First-principles data

At the r2SCAN level, Ba2PdGe (space group Amm2, orthorhombic) shows a unit-cell parameter a of 4.689 Å, a cell length b of 5.050 Å, a unit-cell parameter c of 10.97 Å, a density of 5.801 g/cm^3 and a mean nearest-neighbour distance of 2.909 Å.
According to r2SCAN, BeZn3Se4 (space group Pm, monoclinic) has a unit-cell parameter a of 6.432 Å, a cell length b of 3.904 Å, a unit-cell parameter c of 6.784 Å, a density of 5.079 g/cm^3, a mean nearest-neighbour distance of 2.349 Å and an interaxial angle β in the conventional cell of 90.03 deg.